DFT results

Task: estimate the DD-RSH-CAM result for a substitutional Ir impurity at the Mg site (Ir(Mg)) in LiNbO3-type magnesium titanium trioxide (No. 161) (1/8 substitution).
Answer: calculated maximum gap around the Fermi energy 3.651 eV, calculated HOMO-LUMO gap 0.000 eV, net spin magnetization integrated over the cell 1 μ_B and largest atomic spin magnetic moment 0.152 μ_B
In experiments on undoped MgTiO3 (geikielite, R-3), the band gap is 3.7 eV.

Task: estimate the DFT-PBEsol result for the neutral O vacancy (V(O)) (site 12 of 12) in CdGa₅Al₅O₁₆ (cadmium gallium aluminum oxide) (No. 8) (27 atoms/cell).
Answer: calculated maximum gap around the Fermi energy 1.988 eV and calculated HOMO-LUMO gap 1.988 eV

Q: What does hybrid DFT (HSE06) give for the neutral C vacancy (V(C)) in CsCoC₄O₄ (No. 82) (40 atoms/cell)?
A: The calculated maximum gap around the Fermi energy is 3.738 eV, the calculated HOMO-LUMO gap is 3.738 eV, the net spin magnetization integrated over the cell is 2 μ_B and the largest atomic spin magnetic moment is 1.700 μ_B.

Q: What does hybrid DFT (HSE06) give for a substitutional Be impurity at the B site (Be(B)) (site 1 of 2) in GaAlBP₃ (No. 156) (1/6 substitution)?
A: The calculated maximum gap around the Fermi energy is 1.499 eV and the calculated HOMO-LUMO gap is 0.000 eV.